DFT results

With r²SCAN, we obtain for a neutral Pd vacancy in Y3RhPd2InSn2 (space group Cm) (27-atom cell) an avg. 1NN radial relaxation around the defect (+ outward, − inward) of 0.007 Å and a greatest distance moved by any host atom of 0.212 Å. Calculations on a neutral Ca vacancy defect in K₂Ca₂PAs (space group P4mm, no. 99) (24-atom host supercell) with r²SCAN yield an avg. 1NN radial relaxation around the defect (+ outward, − inward) of 0.172 Å and a greatest distance moved by any host atom of 0.517 Å. With r²SCAN, we obtain for a neutral Ru vacancy defect in RuNi₆Zn (space group P4/mmm, no. 123) (32-atom host supercell) an avg. 1NN radial relaxation around the defect (+ outward, − inward) of -0.036 Å and a greatest distance moved by any host atom of 0.054 Å. With r²SCAN, we obtain for a neutral Zn vacancy defect in ZnN₆ (space group P1, no. 1) (28-atom host supercell) an avg. 1NN radial relaxation around the defect (+ outward, − inward) of 0.231 Å and a greatest distance moved by any host atom of 0.814 Å. With HSE, we obtain for a neutral Mo vacancy defect in Ni₂Mo₃O₈ (space group P6₃mc, no. 186) (26-atom host supercell) an avg. 1NN radial relaxation around the defect (+ outward, − inward) of 0.083 Å and a greatest distance moved by any host atom of 0.558 Å. With GGA-PBEsol, we obtain for neutral antisite Zn on the Hf sublattice in HfZnGa₆ (space group P4/mmm, no. 123) (32-atom host supercell) an avg. 1NN radial relaxation around the defect (+ outward, − inward) of -0.019 Å and a greatest distance moved by any host atom of 0.043 Å. With r²SCAN, we obtain for a neutral Rh-on-Ti antisite in TiRh2Si (space group I4/mmm) (32-atom cell) an avg. 1NN radial relaxation around the defect (+ outward, − inward) of -0.007 Å and a greatest distance moved by any host atom of 0.128 Å. Calculations on a neutral Sr vacancy defect in SrTiO₃ (space group R-3c, no. 167) (40-atom host supercell) with r²SCAN yield an avg. 1NN radial relaxation around the defect (+ outward, − inward) of 0.075 Å and a greatest distance moved by any host atom of 0.180 Å. Calculations on neutral antisite Ge on the Sn sublattice (site 3 of 6) in Sn₆Ge₇Si₃ (space group Pm, no. 6) (32-atom host supercell) with r²SCAN yield an avg. 1NN radial relaxation around the defect (+ outward, − inward) of -0.128 Å and a greatest distance moved by any host atom of 0.146 Å. Calculations on a neutral B vacancy (6-fold site) in IrB3 (space group P63/mmc) (32-atom cell) with r²SCAN yield an avg. 1NN radial relaxation around the defect (+ outward, − inward) of -0.001 Å and a greatest distance moved by any host atom of 0.106 Å. With r²SCAN, we obtain for a neutral K vacancy defect in KYGeS₄ (space group P2₁, no. 4) (28-atom host supercell) an avg. 1NN radial relaxation around the defect (+ outward, − inward) of 0.026 Å and a greatest distance moved by any host atom of 0.131 Å. Calculations on a neutral Zn vacancy defect in FeRhPdZn (space group F-43m, no. 216) (32-atom host supercell) with r²SCAN yield an avg. 1NN radial relaxation around the defect (+ outward, − inward) of -0.054 Å and a greatest distance moved by any host atom of 0.061 Å. With r²SCAN, we obtain for a neutral Te vacancy defect (next to 3 Hg and 1 Zn) in MgHgZn₂Te₄ (space group P3m1, no. 156) (32-atom host supercell) an avg. 1NN radial relaxation around the defect (+ outward, − inward) of -0.376 Å and a greatest distance moved by any host atom of 0.745 Å. With r²SCAN, we obtain for neutral antisite Al on the Hf sublattice in HfCoAl₅ (space group P4/mmm, no. 123) (28-atom host supercell) an avg. 1NN radial relaxation around the defect (+ outward, − inward) of -0.033 Å and a greatest distance moved by any host atom of 0.062 Å. With r²SCAN+rVV10, we obtain for neutral antisite Tc on the Cl sublattice in TcF₂Cl₂ (space group Cmmm, no. 65) (30-atom host supercell) an avg. 1NN radial relaxation around the defect (+ outward, − inward) of -0.376 Å and a greatest distance moved by any host atom of 0.589 Å. Calculations on a neutral Ca vacancy (8-fold site) in Ca3MgAg2 (space group P4/mmm) (24-atom cell) with r²SCAN yield an avg. 1NN radial relaxation around the defect (+ outward, − inward) of -0.040 Å and a greatest distance moved by any host atom of 2.505 Å.